First-principles data

Formula	System	Method	Remark	E$_{TS}$(covered) − E$_{TS}$(clean), both relative to the gas phase [eV]
CH$_{3}$CH$_{2}$I(ads) → CH$_{3}$CHI(ads) + H(ads) on Mo(110) at a CH$_{2}$CHCHCH$_{2}$ precoverage of 1.8 nm⁻²	1.12 nm² of surface per periodic cell	r2SCAN+rVV10//rev-vdW-DF2	the same calculation in rev-vdW-DF2 missed its lab check on clean surfaces' barriers; the layer has a lower arrangement that the search missed; the clean surface's value is doubtful; only an estimate, as no saddle converged; a reactant or product has no intact minimum; further bonds break past the saddle	0.08
dissociation of adsorbed SiH$_{2}$Cl$_{2}$ into adsorbed SiH$_{2}$Cl and Cl on the Si-terminated C54-TiSi$_{2}$(111) surface precovered with 1.7 C$_{6}$H$_{6}$/nm²	1.82 nm² of surface per periodic cell	r2SCAN+rVV10//rev-vdW-DF2	the same calculation in rev-vdW-DF2 missed its lab check on clean surfaces' barriers; the saddle has no imaginary mode on a rigid slab; the clean surface's value is doubtful; the clean surface's cell may differ in width	-0.07
the reaction Ru(CH3)Cp(CO)2* → Ru(cyclo[CCHCHCHCH])(CH3)(CO)2* + H* on Ru(0001) precovered with 1.9 (Cp) per nm²	1.59 nm² cell	RPBE//rev-vdW-DF2	the clean surface's value is doubtful	0.71
Al(CH$_{3}$)$_{2}$Cl* → Al(CH$_{3}$)Cl* + CH$_{3}$* over Al$_{3}$Sc(111) terminated by Al and Sc, CH$_{3}$ precoverage 8.6 nm⁻²	1.16 nm² of surface per periodic cell	rev-vdW-DF2	this method missed its lab check on clean surfaces' barriers; it binds differently on the clean surface	2.52
decomposition of surface-bound CO$_{2}$ to surface-bound CO and O on Ir(211) already carrying 9.1 O adatoms per nm²	1.09 nm² of surface per periodic cell	optB88-vdW//rev-vdW-DF2	the same calculation in rev-vdW-DF2 missed its lab check on clean surfaces' barriers; the layer has a lower arrangement that the search missed; the layer rearranges into a higher form than its reference, and a lower one may exist; the search may have missed a lower arrangement of the layer; it binds differently on the clean surface	1.22
SiH$_{4}$* → SiH$_{3}$* + H* over Si-terminated TaSi$_{2}$(10$\bar{1}$2) in the presence of 7.9 CH$_{3}$O per nm²	1.53 nm² of surface per periodic cell	r2SCAN+rVV10//rev-vdW-DF2	the same calculation in rev-vdW-DF2 missed its lab check on clean surfaces' barriers; the layer has a lower arrangement that the search missed; the surface itself rearranges; counts from the reactant's rearranged layer; the top may be too high, as its layer is in a higher form than the reactant's; the search may have missed a lower arrangement of the layer; may include a further rebuilding of the surface; it binds differently on the clean surface	0.76
reaction NiCp(NO)* → Ni(NO)* + (Cp)* on Ni-terminated δ-Ni2Si(100) (axes b < a < c) precovered with 4.8 I per nm²	1.05 nm² of surface per periodic cell	RPBE//rev-vdW-DF2	the saddle has no imaginary mode on a rigid slab; the clean surface was searched harder than the layer; it binds differently on the clean surface	2.01
MoO$_{2}$Br$_{2}$* → MoOBr$_{2}$* + O* on Cl-precovered, Si-terminated Mo$_{3}$Si(110) (7.4 Cl/nm²)	1.35 nm² of surface per periodic cell	optB88-vdW//rev-vdW-DF2	the same calculation in rev-vdW-DF2 missed its lab check on clean surfaces' barriers; the saddle has no imaginary mode on a rigid slab; the layer rearranges into a higher form than its reference, and a lower one may exist; it binds differently on the clean surface	1.99
reaction Rh(C2H4)2(acac)* + H* → Rh(C2H4)2* + Hacac* on Rh(111) precovered with 10.2 H per nm²	1.57 nm² cell, Hacac: acetylacetone (enol), acac: acetylacetonate	optB88-vdW//rev-vdW-DF2	the same calculation in rev-vdW-DF2 missed its lab check on clean surfaces' barriers; only an estimate, as no saddle converged; the clean surface's cell may differ in width; the clean surface's value is doubtful	0.49
WOCl$_{4}$* dissociation into WOCl$_{3}$* and Cl* on the Si-terminated (112) surface of tetragonal WSi$_{2}$ with 5.6 preadsorbed I atoms per nm²	1.24 nm² of surface per periodic cell	optB88-vdW//rev-vdW-DF2	the same calculation in rev-vdW-DF2 missed its lab check on clean surfaces' barriers; the layer has a lower arrangement that the search missed; the barrier may be too high, as the path starts above the reactants' lowest state; the saddle has no imaginary mode on a rigid slab; the surface itself rearranges; the layer rearranges into a higher form than its reference, and a lower one may exist; may include a further rebuilding of the surface; it binds differently on the clean surface; the clean surface's value is doubtful	2.06
the reaction SiCH3* → CH3* + Si* on Co/Si-terminated CoSi(100) precovered with 6.8 N per nm²	1.17 nm² cell	RPBE//rev-vdW-DF2	the layer has a lower arrangement that the search missed; the surface itself rearranges; counts from the reactant's rearranged layer; may include a further rebuilding of the surface	0.00
the reaction Al(CH3)3* → Al(CH3)2* + CH3* on Al-terminated RuAl(100) precovered with 3.1 (Cp) per nm²	1.61 nm² cell	RPBE//rev-vdW-DF2	the barrier may be far too high, as the path may not begin at the reactant's lowest pose; it binds differently on the clean surface; the clean surface's cell may differ in width	2.49
elementary step RuCl2(CO)3* → RuCl(CO)3* + Cl* on RuSi(110) (CsCl structure, Ru/Si termination) precovered with 4.1 I nm⁻²	0.97 nm² cell	optB88-vdW//rev-vdW-DF2	the same calculation in rev-vdW-DF2 missed its lab check on clean surfaces' barriers; it binds differently on the clean surface	1.68
AlH(CH$_{3}$)$_{2}$(ads) → AlH(CH$_{3}$)(ads) + CH$_{3}$(ads) on IrAl(110) (Al/Ir termination, Al precoverage 3.9 nm⁻²)	1.02 nm² of surface per periodic cell	rev-vdW-DF2	this method missed its lab check on clean surfaces' barriers; the clean surface was searched harder than the layer; the saddle is mainly another motion than the bond's breaking	1.37
Si$_{3}$H$_{8}$* → SiH$_{3}$SiH$_{2}$* + SiH$_{3}$* on Si-terminated NbSi$_{2}$(10$\bar{1}$2) with 3.9 N(CH$_{3}$)$_{2}$ nm⁻² preadsorbed	1.53 nm² of surface per periodic cell	optB88-vdW//rev-vdW-DF2	the same calculation in rev-vdW-DF2 missed its lab check on clean surfaces' barriers; the surface itself rearranges; the layer rearranges into a higher form than its reference, and a lower one may exist; only an estimate, as no saddle converged; it binds differently on the clean surface; the clean surface's value is doubtful	1.75
SiH$_{3}$N(CH$_{3}$)$_{2}$* → SiH$_{2}$N(CH$_{3}$)$_{2}$* + H* on Cl-precovered, Si-terminated CoSi$_{2}$(111) (9.0 Cl/nm²)	1.12 nm² of surface per periodic cell	rev-vdW-DF2	this method missed its lab check on clean surfaces' barriers; the surface itself rearranges; the layer rearranges into a higher form than its reference, and a lower one may exist; may include a further rebuilding of the surface; the clean surface was searched harder than the layer; it binds differently on the clean surface; the clean surface's value is doubtful	1.39
the reaction NiCp(NO)* + H* → Ni(NO)* + CpH* on Si-terminated NiSi2(111) precovered with 7.8 H per nm²	1.15 nm² cell	rev-vdW-DF2	this method missed its lab check on clean surfaces' barriers; the surface itself rearranges; the layer rearranges into a higher form than its reference, and a lower one may exist; the clean surface was searched harder than the layer; DFT didn't follow the whole path; it binds differently on the clean surface	0.61
SiH$_{3}$CH$_{3}$* → CH$_{3}$* + SiH$_{3}$* on Ni/Si-terminated NiSi(111) with 2.6 Si/nm² preadsorbed	1.16 nm² of surface per periodic cell	RPBE//rev-vdW-DF2	the clean surface was searched harder than the layer; it binds differently on the clean surface	0.33